Formula & System & Functional & Remark & Result \\
\hline
Ga dangling bond (backed by three N) with added SH near the interface of Al2O3 on Al0.25Ga0.75N(0001) & 0.8 Å into the Al$_{0.25}$Ga$_{0.75}$N from its (0001) gallium-face interface with Al$_{2}$O$_{3}$ (interface 1) & HISS & one site in one model; the site was built around H, so may be tight; a lower structure may be missing; its depth differs with its charge; not checked against measurements & passivation reaction energy (negative if exothermic) exchanging atoms with orthorhombic S8 and H2 molecules (Fermi level at mid-gap of Al0.25Ga0.75N) 0.61 eV; passivation reaction energy (negative if exothermic) from H2S, releasing 1/2 H2 (Fermi level at mid-gap of Al0.25Ga0.75N) 1.11 eV \\
Si dangling bond (backed by three Si) with added SH near the Si$_{2}$N$_{2}$O/Si(001) interface & 1.0 Å from interface 2 on the Si side & DFT (r2SCAN) & one site in one model; the site was built around H, so may be tight; a lower structure may be missing; its depth differs with its charge; not checked against measurements & passivation reaction energy (negative if exothermic) exchanging atoms with orthorhombic S8 and H2 molecules (Fermi level at mid-gap of Si) -0.22 eV; passivation reaction energy (negative if exothermic) from H2S, releasing 1/2 H2 (Fermi level at mid-gap of Si) 0.06 eV \\